DFT results

With DFT-r2SCAN, we obtain for hafnium tantalum zinc carbide (Hf4Ta2Zn3C3) (C2/c) a Fermi-level DOS projected onto Hf 5d orbitals (per eV per Hf atom) of 0.52, a Fermi-level DOS projected onto Ta 5d orbitals (per eV per Ta atom) of 0.52, a Fermi-level DOS projected onto Zn 3d orbitals (per eV per Zn atom) of 0.015 and a Fermi-level DOS projected onto C 2p orbitals (per eV per C atom) of 0.078.
With DFT-r2SCAN, we obtain for europium magnesium cadmium arsenide (EuMgCdAs2) (P3m1) a Fermi-level DOS projected onto Eu 5d orbitals (per eV per Eu atom) of 0.017, a Fermi-level DOS projected onto Eu 4f orbitals (per eV per Eu atom) of 0.072, a Fermi-level DOS projected onto Cd 4d orbitals (per eV per Cd atom) of 0.00, a Fermi-level DOS projected onto As 4s orbitals (per eV per As atom) of 0.001 and a Fermi-level DOS projected onto As 4p orbitals (per eV per As atom) of 0.008.